Simulation summary

We ran LAK on r²SCAN geometries on a Zn atom (bonded to 5 O; 3.99 Å from the defect) at an O vacancy holding one H (charge +1; as H on metal; the missing O was bonded to 1 Ga and 2 Zn; nearest metals Zn at 1.7 Å, Zn at 1.9 Å, Ga at 2.4 Å, Zn at 2.8 Å and Zn at 2.8 Å) in gallium zinc oxide (amorphous, 1 Ga per 5 Zn) (remark: such values missed their lab check; a learned potential made the glass) and found that its quadrupole coupling C_Q of ⁶⁷Zn is -23.1 MHz. When a SrZrO₃-based perovskite alloy with 1 Y on the Zr sublattice and 1 F on the O sublattice per 8 formula units (lowest arrangement found, stress-free, space group P1) is calculated with DFT-PBEsol (remark: not checked against measurements), the lowest zone-center optical phonon (40-atom cell, no LO-TO splitting) is 61 cm-1 and the highest zone-center optical phonon (40-atom cell, no LO-TO splitting) is 764 cm-1. We ran binary-encounter-Bethe (BEB) theory on Hartree-Fock orbitals with an ωB97M-V threshold on gaseous LiMe (name: methyllithium) (remark: this method missed its lab check) and found that its peak total electron-impact ionization cross section is 6.31 Å². We ran ωB97M-V/SMD//B3LYP-D4 on Si(OSiH₃)(OH)₂–CH₃ + HF·H₃O⁺ (aqueous Si–C cleavage, low-k OSG cluster model) (3 further explicit waters, etchant at 1 mol/L, its parts already together, associative path) (remark: this method missed its lab check) and found that its gas-phase electronic part of the Gibbs energy barrier at 25 °C is 59.6 kJ/mol, its continuum solvation part of the Gibbs energy barrier at 25 °C is 31.8 kJ/mol, its zero-point part of the Gibbs energy barrier at 25 °C is 10.8 kJ/mol, its thermal enthalpy part of the Gibbs energy barrier at 25 °C is -0.9 kJ/mol and its entropic (-TΔS) part of the Gibbs energy barrier at 25 °C is 56.4 kJ/mol.